First-principles data

BEEF-vdW on rev-vdW-DF2 geometries predicts that an ordered monolayer of the thiol C12H23F3S (R-SH → RS* + H*, R = 12,12,12-trifluorododecyl, H* on a surface anion) on pristine α-Al2O3(0001) (3.83 molecules per nm², 3 per cell) (remark: not checked against measurements; includes a rearrangement of the surface; a surface atom has sunk, which raises the work function, and another form may be as low) has a reaction energy per molecule relative to the uncoated surface and gas-phase molecules (negative = favorable) of -1.87 eV.
BEEF-vdW on rev-vdW-DF2 geometries predicts that an ordered monolayer of the sulfonic acid C18H38O3S (R-SO3H → RSO3* + H*, R = octadecyl, H* on a surface anion) on (001) face of bare monoclinic HfO2 (3.79 molecules per nm², 1 per cell) (remark: not checked against measurements) has a reaction energy per molecule relative to the uncoated surface and gas-phase molecules (negative = favorable) of -3.34 eV.
BEEF-vdW on rev-vdW-DF2 geometries predicts that an ordered monolayer of the thiol C2H6S (R-SH → RS* + ½ H2, R = ethyl) on pristine W(110) (3.54 molecules per nm², 1 per cell) (remark: not checked against measurements) has a reaction energy per molecule relative to the uncoated surface and gas-phase molecules (negative = favorable) of -2.23 eV and a bare-surface work function Φ0 of 5.06 eV.
rev-vdW-DF2 gives an ordered monolayer of the thiol C12H23F3S (R-SH → RS* + ½ H2, R = 12,12,12-trifluorododecyl) on pristine Co(0001) (3.81 molecules per nm², 1 per cell) (remark: not checked against measurements) a reaction energy per molecule relative to the uncoated surface and gas-phase molecules (negative = favorable) of -2.62 eV, an areal reaction energy ΔE/A (uncoated surface and gas as reference, ΔE < 0 favorable) of -10.0 eV/nm² and a bare-surface work function Φ0 of 5.22 eV.
r2SCAN+rVV10 on rev-vdW-DF2 geometries predicts that an ordered monolayer of the sulfonic acid C12H26O3S (R-SO3H → RSO3* + H*, R = dodecyl, H* on a surface anion) on bare Cu2O(111) (4.84 molecules per nm², 3 per cell) (remark: not checked against measurements; a non-stoichiometric surface may be more stable; not every molecule is bonded to the surface; protons moved, so the layer isn't quite the equation's product; includes a rearrangement of the surface) has a reaction energy per molecule relative to the uncoated surface and gas-phase molecules (negative = favorable) of -2.68 eV.
rev-vdW-DF2 gives an ordered monolayer of the phosphonic acid C12H27O3P (R-PO(OH)2 → RPO3* + H2, R = dodecyl) on pristine Cu(111) (3.64 molecules per nm², 1 per cell) (remark: not checked against measurements) a reaction energy per molecule relative to the uncoated surface and gas-phase molecules (negative = favorable) of -1.19 eV, an areal reaction energy ΔE/A (uncoated surface and gas as reference, ΔE < 0 favorable) of -4.3 eV/nm² and a bare-surface work function Φ0 of 5.07 eV.
BEEF-vdW on rev-vdW-DF2 geometries gives an ordered monolayer of the sulfonic acid C8H18O3S (R-SO3H → RSO3* + ½ H2, R = octyl) on pristine Ru(0001) (3.17 molecules per nm², 1 per cell) (remark: not checked against measurements) a reaction energy per molecule relative to the uncoated surface and gas-phase molecules (negative = favorable) of -1.83 eV and a bare-surface work function Φ0 of 5.23 eV.
r2SCAN+rVV10 on rev-vdW-DF2 geometries predicts that an ordered monolayer of the phosphonic acid C11H23O3P (R-PO(OH)2 → RPO3H* + ½ H2, R = undec-10-enyl) on bare Mo(110) (4.09 molecules per nm², 2 per cell) (remark: not checked against measurements) has a reaction energy per molecule relative to the uncoated surface and gas-phase molecules (negative = favorable) of -3.78 eV and a bare-surface work function Φ0 of 4.77 eV.
rev-vdW-DF2 predicts that an ordered monolayer of the phosphonic acid C6H7O3P (R-PO(OH)2 → RPO3H* + H*, R = phenyl, H* on a surface anion) on (001) face of bare monoclinic WO3 (1.84 molecules per nm², 1 per cell) (remark: not checked against measurements; protons moved, so the layer isn't quite the equation's product) has a reaction energy per molecule relative to the uncoated surface and gas-phase molecules (negative = favorable) of -2.21 eV and an areal reaction energy ΔE/A (uncoated surface and gas as reference, ΔE < 0 favorable) of -4.1 eV/nm².
optB88-vdW on rev-vdW-DF2 geometries predicts that an ordered monolayer of the silanetriol C11H26O4Si (O-H* + R-Si(OH)3 → O-Si(OH)2R* + H2O, R = 11-hydroxyundecyl) on OH-terminated α-cristobalite SiO2(101) (single silanols, 4.9 nm⁻²) (2.45 molecules per nm², 1 per cell) (remark: not checked against measurements; the silanes aren't cross-linked) has a reaction energy per molecule relative to the uncoated surface and gas-phase molecules (negative = favorable) of -2.09 eV.